the aqueous cleavage of the Si-O bond of Si(OSiH3)3-OSiH3 (a cluster model of SiO2) by H2F3⁻ (3 further explicit waters, etchant at 1 mol/L, associative path) was studied in r2SCAN-D4/SMD//B3LYP-D4 (remark: this method missed its lab check), where its overall free-energy barrier ΔG‡ (25 °C, largest climb from the reactants or any earlier minimum) equals 51.7 kJ mol⁻¹ and its per-bond log10 TST rate (rate in s⁻¹) for 1 M etchant at T = 25 °C equals 3.7.
A C atom (bonded to 2 H, N and C; one of 2 alike) of intact adsorbed HNEt2 on adsorbate-free Mo(110) (coverage 0.89 per nm²) was studied in PBEsol ΔSCF on r2SCAN+rVV10 geometries (remark: its lab check passed, but had no case like this), where its C 1s BE (vs. EF, one-point calibration to experiment) equals 285.94 eV.